DFT results

crystal; system; functional; remark; desorption energy of the gaseous product [eV]
hydroxylated (0001) surface of α-Al2O3 with a bridging OH density of 15.3 nm⁻²; reaction O-H* + SiMe3(NMe2) → O-SiMe3* + HNMe2 (first ligand exchange), 1.37 nm² slab cell; r2SCAN+rVV10; "not checked against measurements; includes a rearrangement after desorption; the by-product is still bonded"; -1.76
Cl/Si(001)-(2×1) with rebonded SB-type steps; "reaction H2(g) + Cl* → H* + HCl(g) (exchange with a surface group; the two bonds swap partners) at a surface Si atom that is rebonded to a step, 4.73 nm² slab cell"; r2SCAN+rVV10; "not checked against measurements; includes a rearrangement after desorption"; -0.07
Nb(110) + 0.8 Br nm⁻² (terrace); etch step *NbBr + *Br → NbBr2(g) (the Nb is an adatom, and takes Br from the terrace), lateral cell area of 1.23 nm²; rev-vdW-DF2//r2SCAN+rVV10; "not checked against measurements; the open-shell product is less sure"; 5.76
hydroxylated monoclinic-phase HfO2 (001), bridging OH site density 7.6 per nm²; reaction O-H* + ZrCp(NMe2)3 → O-Zr(C5H5)(NMe2)2* + HNMe2 (first ligand exchange), 1.06 nm² slab cell; HSE06-D3(BJ)//r2SCAN+rVV10; "not checked against measurements; includes a rearrangement after desorption"; -0.32
TiN(111), with a full layer of O in the places of the next N, and H on one O in three; etch step *Ti + *OH + HCl(g) → *Ti-Cl + H2O(g) (HCl turning OH into H2O), lateral cell area of 0.93 nm²; RPBE//r2SCAN+rVV10; "not checked against measurements; a better way to the gas may need less; a surface atom is also pulled from its site"; 0.18
β-Si3N4(0001) with 6.0 surface NH2 and 6.0 surface NH species per square nanometre; reaction N-H* + SiH3(NSi2H6) → N-SiH2(NSi2H6)* + H2 (first ligand exchange), 1.50 nm² slab cell; HSE06-D3(BJ)//r2SCAN+rVV10; "not checked against measurements; includes a rearrangement after desorption"; -0.06
a-SiO2 with 4.1 surface OH sites per nm²; "etch step (*O)SiF3 + H2(g) → *OH + SiHF3(g) (H2 breaking the last Si-O back bond; once the site has reacted with 2 HF), Si site, reactant r(Si-F) = 1.56, 1.57, 1.57 Å and r(Si-O) = 1.60 Å, rupture of the 1.60 Å bond, A_cell = 1.45 nm²"; r2SCAN+rVV10; "not checked against measurements; a better way to the gas may need less; one patch of a glass that a learned potential made; one site of one small amorphous model; the surface is metastable, as it has a lower form"; 0.46
H-covered Si(001)-2×1, with its top three layers of Ge; "reaction H* + H* → H2(g) (recombinative desorption; both atoms leave one Ge atom) with both atoms from the first of two neighbouring top atoms that aren't dimerised (GeH-H and GeH-H), 2.36 nm² slab cell"; HSE06-D3(BJ)//r2SCAN+rVV10; "not checked against measurements; includes a rearrangement after desorption"; -0.15
Ru(0001) + 4.0 F nm⁻² (terrace); etch step *RuO2 + *F → RuO2F(g) (the Ru is an adatom, and takes F from the terrace), lateral cell area of 1.01 nm²; RPBE//r2SCAN+rVV10; "not checked against measurements; a structure isn't fully relaxed; the open-shell product is less sure"; 2.11
GaN (0001) face bearing NH3 on one in four first-layer Ga atoms and NH2 on all the others; etch step *Ga + *NH2 + HF(g) → *Ga-F + NH3(g) (HF turning NH2 into NH3), lateral cell area of 1.05 nm²; ωB97M-V//r2SCAN+rVV10; "not checked against measurements; includes a rearrangement after desorption; the polar slab has an unscreened field"; -1.20
wurtzite-type ZnO(10-10), clean surface; "etch step *OH + *OH → *O + H2O(g) (H2O forming from OH and a neighbouring OH; once the site has reacted with 2 HCl), lateral cell area of 1.34 nm²"; r2SCAN+rVV10; "not checked against measurements; a better way to the gas may need less"; 1.30
otherwise clean Ge(001)-2×1 under −3.0% in-plane strain; reaction H* + H* → H2(g) (recombinative desorption) at neighbouring atoms of two dimers in one row (Ge-H and Ge-H), 2.41 nm² slab cell; RPBE//r2SCAN+rVV10; "not checked against measurements; a state with two lone dangling bonds may have a lower, spin-polarized form; includes a rearrangement after desorption"; -0.24